{"formula": "wurtzite GaN", "sg": "P6_3mc", "case": "vacancy-Zn pair (V_Ga–Zn_Ga), charge -1, spin 3/2, about C1 symmetry, nucleus: Ga with 4 N at 1.93 to 1.95 Å, 5.16 Å from the atom with the most spin", "xc": "r2SCAN on HSE06 geometries", "remark": "the isotropic part lacks core polarization; in a test radical the isotropic part was over 25% off the all-electron value", "isotropic ⁶⁹Ga hyperfine coupling a [MHz]": -34.5, "axial ⁶⁹Ga hyperfine coupling b (A∥ = a + 2b) [MHz]": 1.01}